PBEsol gives InGa3BP5 in R3m, rhombohedral a ΔEf of -0.18 eV per atom.
AM05 gives indium aluminum gallium selenide (In2AlGaSe4) in C2, monoclinic (remark: doubtful: it relaxed to a cell whose proportions differ from the given one's by over 8%) a ΔEf of -0.54 eV per atom.
LDA gives ZnGeO3 in C2/m (remark: doubtful: it includes the strain energy of another functional's geometry) a ΔEf of -1.90 eV per atom.
r2SCAN gives cerium palladium phosphide (CePdP) in P63/mmc, hexagonal a ΔEf of -1.35 eV per atom.
PET-OMat-S (machine-learned potential) gives CsPN2 in Fd-3m, cubic a ΔEf of -0.39 eV per atom.
r2SCAN predicts that Hf4InGeN2 in P-6m2 has a ΔEf of -1.16 eV per atom.
PBEsol gives Sc2ZnIn intermetallic in P4/mmm, tetragonal a ΔEf of -0.45 eV per atom.
PBEsol gives Zr3MoPt2 intermetallic in P4/mmm, tetragonal a ΔEf of -0.68 eV per atom.
SCAN gives CaSiN2 (calcium silicon nitride) in I-42d, tetragonal a ΔEf of -1.48 eV per atom.
PBEsol predicts that yttrium aluminum arsenide (YAlAs2) in P3m1, trigonal has a ΔEf of -0.58 eV per atom.
revTPSS predicts that lithium barium bismuth phosphide (Li2BaBiP) in I4mm, tetragonal (remark: doubtful: it includes the strain energy of another functional's geometry) has a ΔEf of -0.76 eV per atom.
MS-PBEl gives lithium silver oxide (LiAg3O2) in Pn-3m, cubic a ΔEf of -0.11 eV per atom.
PBEsol predicts that strontium gallium phosphide (SrGa2P2) in P63/mmc, hexagonal has a ΔEf of -0.67 eV per atom.
PBEsol predicts that barium lanthanum niobium oxide (Ba2LaNbO6) in C2/m, monoclinic has a ΔEf of -3.10 eV per atom.
WC predicts that ordered In0.75Ga0.25Sb in Pm, monoclinic (remark: doubtful: it includes the strain energy of another functional's geometry) has a ΔEf of -0.07 eV per atom.
PBEsol gives Y3HfCu2 intermetallic in P4/mmm, tetragonal a ΔEf of -0.08 eV per atom.
rVV10 gives GaAlTe2Se in Cmc21, orthorhombic a ΔEf of -0.42 eV per atom.
PET-OMat-S (machine-learned potential) predicts that titanium tantalum nitride (TiTaN2) in Pmmn, orthorhombic has a ΔEf of -1.43 eV per atom.
PBEsol predicts that Au2ZnSnSe3S in Cm, monoclinic has a ΔEf of -0.21 eV per atom.
HSE06 predicts that cadmium mercury zinc sulfide (Cd2Hg2ZnS5) in R3m, rhombohedral has a ΔEf of -0.59 eV per atom.
BEEF-vdW gives luzonite-type In0.75Ga0.25As in P-43m, cubic a ΔEf of -0.24 eV per atom.
PBEsol gives scandium niobium carbide (ScNbC2) in R-3m, rhombohedral a ΔEf of -0.69 eV per atom.
LDA predicts that LaSc2In3 intermetallic in P4/mmm, tetragonal (remark: doubtful: it includes the strain energy of another functional's geometry) has a ΔEf of -0.51 eV per atom.
r²SCAN+D3(BJ)-ATM gives zirconium tungsten nitride (Zr2WN) in P63/mmc, hexagonal a ΔEf of -0.72 eV per atom.
SevenNet-0 (machine-learned potential) gives tantalum niobium antimonide (Ta2NbSb) in Ama2, orthorhombic a ΔEf of -0.15 eV per atom.
MACE-MPA-0 (machine-learned potential) predicts that gold zinc antimonide (Au2ZnSb) in R3m, rhombohedral has a ΔEf of -0.08 eV per atom.
optB86b-vdW predicts that ordered SiS0.5Te1.5 in Cm, monoclinic (remark: doubtful: it includes the strain energy of another functional's geometry) has a ΔEf of -0.14 eV per atom.
r2SCAN gives silver zinc tin telluride (Ag2ZnSnTe4) in I-42m, tetragonal a ΔEf of -0.25 eV per atom.
PBEsol+D3(BJ)+SOC predicts that HfTeH2 in R3m, rhombohedral has a ΔEf of -0.64 eV per atom.
LDA predicts that barium gold phosphide (Ba2AuP) in R3m, rhombohedral (remark: doubtful: it includes the strain energy of another functional's geometry) has a ΔEf of -0.77 eV per atom.
BEEF-vdW gives SrCaLi2Sn2 intermetallic in P-3m1, trigonal a ΔEf of -0.51 eV per atom.
PBEsol predicts that potassium silver fluoride (K2AgF3) in Immm, orthorhombic has a ΔEf of -2.08 eV per atom.